Simulation summary

the reaction CH2NC* → CH2* + CN* on Al/Co-terminated CoAl(110); r2SCAN+rVV10//rev-vdW-DF2 (remark: not checked against measurements; the slab's lower magnetic state isn't used); ΔE of reaction with adsorbates at infinite separation: -0.77 eV
a-Al2O3 slab with 7.2 surface OH per nm², reaction O-H* + Ti(NMe2)4 → O-Ti(NMe2)3* + HNMe2 (Ti(NMe2)4 = tetrakis(dimethylamido)titanium), 1.11 nm² cell; HSE06-D3(BJ)//r2SCAN+rVV10 (remark: not checked against measurements; one patch of a glass that a learned potential made; the slab has a lower form); overall reaction energy, separated reactants to separated products (annealed surface): -2.23 eV
CCHCHCHC(C)CHC* → CCHC(C)CHCHCC* + H* on Ru(0001) precovered with 2.0 CN/nm², 1.02 nm² cell; optB88-vdW//rev-vdW-DF2 (remark: not checked against measurements); ΔE of reaction with adsorbates at infinite separation: 0.54 eV
reaction WCl* + H* → W* + HCl* on W(110); r2SCAN+rVV10//rev-vdW-DF2 (remark: this method puts whole depositions too far uphill); ΔE of reaction with adsorbates at infinite separation: 2.61 eV